- PaN (Fm-3m), (110) surface, ending in half a plane of PaN over PaN: r²SCAN surface formation energy 2.46 J m-2
- CaCu₄P₂ (P4₂/mnm, no. 136), (100) surface, terminated by half a plane of Ca over Cu: r²SCAN surface formation energy 1.24 J m-2
- Se₄TeZn₅ (I4̄m2, no. 119), (1110) surface, terminated by Se4TeZn5 over Se4TeZn5: r²SCAN surface formation energy 0.38 J m-2
- CaMgPt₂Si₂ (P3̄m1, no. 164), (101̄1) surface, terminated by half a plane of Mg over Pt: r²SCAN surface formation energy 1.24 J m-2